Computed values

RhTeBr in P2₁/m, atomically thin sheet, 4 layers by HSE06+D3 => calculated min. direct gap 1.557 eV
In₂ZrTe₃ in C2/m by HSE06 => calculated energy band gap 0.0 eV
ZnInGaSe₃Te in P1, Seᵢ⁰ center, 35-atom cell, from the pure elements by PET-OMat-S (machine-learned potential) => energy of formation 1.2 eV
MgY₃Sc₃Se₈ in R3̄m, Va_Y⁰ center, 30-atom cell, from the pure elements by r2SCAN+D3(BJ)-ATM => energy of formation 1.9 eV
NiSiP₂ in P4̄m2, Va_Ni⁰ center, 32-atom cell, from the pure elements by r²SCAN => energy of formation 2.1 eV
CaLaPt₄ in F4̄3m by LDA => DOS near E_F (about ±0.4 eV) 0.593 states/eV per atom
Zr5ZnSb3 in P63/mcm, neutral Zn-on-Zr antisite (8-fold site), 36-atom cell by r²SCAN => DOS near E_F (about ±0.4 eV) 0.493 states/eV per atom
AgGaSTe in Cc, (010) surface, 4.2 Å film by r²SCAN => conduction band minimum below the vacuum level 3.4 eV
SiBiTe₃, atomically thin sheet by PBEsol => ionization potential (IP) 5.3 eV
MgNi₉Sb₂ in P4/mmm by PBEsol => DOS near E_F (about ±0.4 eV) 0.836 states/eV per atom, spin polarisation of the electronic states near the Fermi level -5.70 %, maximum atom-resolved spin moment 0.146 μB
Ca₂MnI₆, atomically thin sheet by PBEsol => ionization potential (IP) 5.9 eV
Hf₂Zr₄TiN₇ in Cm, Va_Zr⁰ center (site 4 of 4), 42-atom cell by HSE06 => DOS near E_F (about ±0.4 eV) 0.266 states/eV per atom
Ni in Fm3̄m by LDA => DOS near E_F (about ±0.2 eV) 1.702 states/eV per atom, average electron speed at the Fermi level 2.779 10⁵ m/s, spin polarisation of the electronic states near the Fermi level -79.38 %, maximum atom-resolved spin moment 0.620 μB [lab value: ordered moment = 0.6 μB (fcc, for Ni, 0 K, neutron diffraction)]
ordered Cd₀.₅Hg₀.₂₅Zn₀.₂₅Te in Pm, Hg_Te⁰ center (next to 1 Cd, 1 Hg and 2 Zn), 32-atom cell, from the pure elements by r²SCAN => energy of formation 2.2 eV
AlB2-type HfB2 in P6/mmm, Li substituting for Hf, 1 in 8 by r²SCAN => a 3.123 Å, c 3.480 Å, average nearest-neighbor distance at the 12-coordinate dopant site 2.497 Å, change in cell volume per atom -0.801 %
Rb₂LiTiCl₆(101̄0) surface in P3̄m1, 12.1 Å film by SOGGA => electron work function 3.3 eV
NaMnO4 in P21/c, neutral Mn vacancy, 24-atom cell by SCAN+rVV10 (remark: doubtful: the moment doesn't fit the electron count, so bands are partly filled on this k-mesh) => M_tot per cell 4.578 μB, maximum atom-resolved spin moment 0.797 μB
Ca₃SiO in Imma, Ti_Ca center (11-fold site), 1 in 18 by r²SCAN => a 6.622 Å, b-axis length 9.237 Å, c 6.672 Å, average nearest-neighbor distance at the 2-coordinate dopant site 2.167 Å, change in cell volume per atom -1.643 %
Ti₄Ir₂Co(0001) surface in R3̄m, 13.8 Å film by PBEsol => magnetization M 0.1 μB per atom
TlIn4I5 in Immm, (100) surface, 4.8 Å film by PBEsol => ionization potential (IP) 5.1 eV
MgSn4Te5 in C2/m, In substituting for Sn (site 2 of 2), 1 in 12 by rev-vdW-DF2 (remark: doubtful: it includes the strain energy of another functional's geometry) => substitutional energy 0.1 eV
Ba₃Fe₂SnO₉ in P4/mmm, Va_Ba⁰ center (site 2 of 2), 30-atom cell by r²SCAN => DOS near E_F (about ±0.4 eV) 0.275 states/eV per atom, spin polarisation of the electronic states near the Fermi level -21.55 %, maximum atom-resolved spin moment 3.180 μB
Ca₂Ti₃O₈ in C2/m, Sc_Ca center, 1 in 8 by r2SCAN0 => calculated energy gap between occupied and unoccupied states 0.000 eV
Na₂AcBiSe₄ in P2/m, Bi_Ac⁰ center, 32-atom cell, from the pure elements by PBEsol => energy of formation 3.8 eV
VIr2 in I41/amd, (101) surface, 3.7 Å film by PBEsol => surface energy γ 3.2 J m-2
B₃PAsSb(010) surface in Cm, 5.1 Å film by HISS+SOC => calculated energy band gap 0.3 eV
Zr3Zn2O in P4132 by MACE-MPA-0 (machine-learned potential) => heat of formation -1.0 eV atom⁻¹
ScPtIn2 in Cmcm by HSE06 => DOS near E_F (about ±0.4 eV) 0.337 states/eV per atom
Al4PAsSb2 in Cm, (010) surface, 4.1 Å film by PBEsol => surface energy γ 0.6 J m-2
Sb2S3 in P21/m, sheet, 2 layers by r2SCAN+rVV10 => cleavage energy 0.4 J m-2
ordered GaTe₀.₅Se₀.₅ in Pnma, atomically thin sheet, 1 layer by HSE06+D3 => mean distance to the closest neighbouring atom 2.501 Å, geometric thickness (center to center of the outermost atoms) 5.121 Å, a 3.926 Å, b-axis length 6.770 Å
Zr₂CrIr₂CuAl₂ in P4̄m2, Cu_Ir⁰ center (site 1 of 2), 32-atom cell by r2SCAN+rVV10 => DOS near E_F (about ±0.4 eV) 0.297 states/eV per atom, spin polarisation of the electronic states near the Fermi level 51.63 %, M_tot per cell 13.99 μB, maximum atom-resolved spin moment 3.468 μB